WC run on W3ReS8 (P-6m2) (remark: doubtful) finished: largest atomic spin magnetic moment = 0.000 μ_B